scandium monoselenide (ScSe) (P6$_{3}$/mmc), O$_{\mathrm{i}}$ (q = 0), 36-atom supercell, Sc-rich conditions / DFT (r2SCAN) (remark: doubtful: it includes the strain energy of another functional's geometry) / formation enthalpy -2.8 eV
(11$\bar{2}$0)-oriented TaMo$_{5}$ surface (P$\bar{3}$m1), film thickness 8.9 Å / DFT (r2SCAN) / mean nearest-neighbor separation 2.669 angstrom / vertical distance between the film's topmost and bottommost nuclei 6.707 angstrom / shortest interatomic distance 2.635 angstrom
Zr$_{4}$GaSnN$_{2}$ (P$\bar{6}$m2), Zr$_{\mathrm{i}}$ (q = 0), supercell of 32 atoms / r2SCAN+SOC / electronic density of states near the Fermi level (within about 0.4 eV) 0.452 states/eV per atom
Sr$_{3}$ScTa$_{2}$O$_{9}$ (P$\bar{3}$m1), K$_{\mathrm{Sr}}$ (site 2 of 2), 1 of 6 replaced / DFT (r2SCAN) / a-axis length 5.709 angstrom / c-axis length 7.008 angstrom / average distance from the dopant site to its 12 nearest neighbors 2.897 angstrom / volume change per atom -0.186 %
SrTiVO$_{5}$ (C2/c), Va$_{\mathrm{V}}$ (q = 0), 32-atom supercell, elemental reference states / DFT (PBEsol) / formation enthalpy 4.4 eV
AuCu$_{2}$Sn$_{3}$ (P$\bar{3}$m1), Ge$_{\mathrm{Sn}}$ (site 2 of 3), 1 of 18 replaced / DFT (PBEsol) / electronic density of states near the Fermi level (within about 0.4 eV) 0.321 states/eV per atom
Y$_{2}$AlFeI$_{2}$ (Cm) / DFT-LDA / total magnetic moment per atom 0.1 Bohr magnetons per atom
Ga4AlP3As2 (R3m) / DFT (r2SCAN) / calculated band-gap energy 1.7 eV
Na$_{3}$Ba$_{3}$As$_{2}$Bi, (10-10) film, thickness t ≈ 7 Å (ordered-cell indices) / HISS / IP 2.4 eV
Au4Cu (I4/mmm), (110) surface, 8.1 Å film / hybrid DFT (HSE06) / WF 4.8 eV
YNbN2 (P63/mmc), (11-20) surface, 4.7 Å film / PET-OMat-S (machine-learned potential) / γ$_{surf}$ 2.0 J m⁻²
Ca$_{2}$Cu$_{3}$Ga$_{2}$ (C2/m), Li$_{\mathrm{Ga}}$, 1 of 8 replaced / DFT (r2SCAN) / electronic density of states near the Fermi level (within about 0.4 eV) 0.438 states/eV per atom